{"compound": "NbTi3N4", "space_group": "Pm-3m", "system": "Zr_Ti center, 1 out of 12", "method": "HSE06", "N(E) within ~0.4 eV of EF [states/eV per atom]": 0.321}
{"compound": "CuRh3Y2", "space_group": "R-3m", "system": "Va_Rh× center, pure-element reservoirs, 24-atom supercell", "method": "r2SCAN+rVV10", "formation energy E_f [eV]": 2.40}
{"compound": "Au3NbTe4", "space_group": "P-43m", "system": "Mg substituting for Au, 1 in 12", "method": "HSE06", "computed largest energy gap near the Fermi level [eV]": 1.056, "computed HOMO-LUMO energy gap ΔEHL [eV]": 0.000}
{"compound": "GaFeV", "system": "slab model of the (110) surface, thickness: approx. 10 Å", "method": "PBEsol", "vacuum work function [eV]": 4.74}
{"compound": "LaAlSi2", "space_group": "P-3m1", "system": "(11-20) surface, 8.3 Å film", "method": "rev-vdW-DF2", "remark": "doubtful: it includes the strain energy of another functional's geometry", "surface energy [J/m²]": 1.08}
{"compound": "RhRb3F6", "space_group": "P-1", "system": "Va_Rb× center (6-fold site), calculated in a cell of 30 atoms", "method": "PBEsol", "net spin magnetization integrated over the cell [Bohr magnetons]": 1, "maximum site-projected spin moment [Bohr magnetons]": 0.236}
{"compound": "In8Au2Ir2Ca3Sr", "space_group": "Cm", "method": "r2SCAN+SOC", "N(E) within ~0.4 eV of EF [states/eV per atom]": 0.430}
{"compound": "Rh4WMg3 (100) surface", "space_group": "I4/mmm", "system": "4.3 Å thick film", "method": "r2SCAN", "remark": "doubtful", "N(E) within ~0.2 eV of EF [states/eV per atom]": 0.466}
{"compound": "Al2Ga5N7", "space_group": "Imm2", "method": "evGW0@r2SCAN", "computed largest energy gap near the Fermi level [eV]": 3.817, "computed HOMO-LUMO energy gap ΔEHL [eV]": 3.817}
{"compound": "NbFr2Br6 (110) surface", "space_group": "Fm-3m", "system": "3.8 Å thick film", "method": "HSE06", "vacuum work function [eV]": 4.28}
{"compound": "CsRb2Au3As2", "space_group": "R-3m", "method": "r2SCAN", "bulk modulus B0 [GPa]": 22}
{"compound": "SnGe2Si13", "space_group": "Cm", "system": "Va_Si× center (site 6 of 9), calculated in a cell of 32 atoms", "method": "HSE06", "remark": "doubtful: the cell, or its vacuum, may be too small for this result", "computed largest energy gap near the Fermi level [eV]": 0.754, "computed HOMO-LUMO energy gap ΔEHL [eV]": 0.754}
{"compound": "HgO (mercury monoxide)", "space_group": "P3_221", "system": "Co_Hg center, doped with 8.33% cobalt", "method": "PBEsol+DMFT", "largest screened d-shell local moment in the paramagnetic phase [Bohr magnetons]": 2.841, "largest instantaneous d-shell moment m_inst [Bohr magnetons]": 2.873}
{"compound": "CuAgSb", "space_group": "P4/nmm", "method": "PBEsol", "N(E) within ~0.4 eV of EF [states/eV per atom]": 0.303}
{"compound": "InCaO2Cl", "space_group": "C2/m", "method": "HSE06", "atomic volume [A^3/atom]": 18.5}
{"compound": "Tl2HgF2", "space_group": "I4/mmm", "system": "Tl_i× center, pure-element reservoirs, 25-atom supercell", "method": "HSE06", "remark": "doubtful: it includes the strain energy of another functional's geometry", "formation energy E_f [eV]": 1.60}
{"compound": "Ni3Co4 (0001) surface", "space_group": "P6_3/m", "system": "7.9 Å thick film", "method": "r2SCAN", "vacuum work function [eV]": 4.89}
{"compound": "InMoO4F", "space_group": "C2/m", "method": "HSE06", "a [Å]": 9.217, "b lattice parameter [Å]": 7.093, "cell parameter along the c axis [Å]": 8.765}
{"compound": "LaVO4 (lanthanum orthovanadate)", "space_group": "P4/nbm", "system": "(100) facet, 5.7 Å thick film", "method": "HISS", "remark": "doubtful: it includes the strain energy of another functional's geometry", "surface energy [J/m²]": 0.45}
{"compound": "TaYN2O (110) surface", "space_group": "Pmc2_1", "system": "9.4 Å thick film", "method": "optB86b-vdW", "remark": "doubtful: it includes the strain energy of another functional's geometry", "surface energy [J/m²]": 1.65}
{"compound": "Bi2In2Ba2P (010) surface", "space_group": "C2/m", "system": "10.8 Å thick film", "method": "vdW-DF3-opt2", "vacuum work function [eV]": 3.72}
{"compound": "Ni16La7", "space_group": "Fmm2", "system": "Co_Ni center (6-fold site), 1 out of 32", "method": "MACE-MPA-0 (machine-learned potential)", "substitution energy E_sub [eV]": 0.50}
{"compound": "CoTeS", "space_group": "P3m1", "system": "sheet, 1 layer", "method": "r2SCAN+rVV10", "cleavage energy Ecl [J/m²]": 0.57}
{"compound": "MgI2 (magnesium diiodide)", "space_group": "P3m1", "system": "2D form, 2-layer-thick film", "method": "HSE06+D3", "average nearest-neighbour interatomic distance [Å]": 2.915, "distance between the outermost atomic planes [Å]": 10.34, "average layer-to-layer distance [Å]": 7.027}
{"compound": "Cs2TcBr4I2", "space_group": "I4/mmm", "system": "(101) surface, 12.4 Å film", "method": "PBEsol", "N(E) within ~0.2 eV of EF [states/eV per atom]": 1.381}
{"compound": "FeCo (110) surface", "space_group": "Pm-3m", "system": "7.9 Å thick film", "method": "r2SCAN", "magnetic moment [μB per atom]": 2.37}
{"compound": "Cd2Si2PAs3", "space_group": "C2", "method": "r2SCAN", "ΔHf [eV per atom]": -0.22}
{"compound": "AlAg2Te3 (010) surface", "space_group": "Cc", "system": "6.6 Å thick film", "method": "LDA", "N(E) within ~0.2 eV of EF [states/eV per atom]": 0.804}
{"compound": "La5Mg6Sr", "space_group": "Immm", "method": "PET-MAD-S 1.6 (machine-learned potential)", "bulk modulus B0 [GPa]": 30}
{"compound": "GaBiO3", "space_group": "Pmc2_1", "method": "MACE-MPA-0+D3(BJ) (machine-learned potential)", "bulk modulus B0 [GPa]": 92}
{"compound": "HgSnBi2", "space_group": "Fm-3m", "method": "MGGAC", "remark": "doubtful", "N(E) within ~0.2 eV of EF [states/eV per atom]": 0.644, "⟨vF⟩ [10⁵ m/s]": 8.506}
{"compound": "Cd2KF5", "space_group": "Immm", "method": "r2SCAN+D3(BJ)-ATM", "atomic volume [A^3/atom]": 14.4}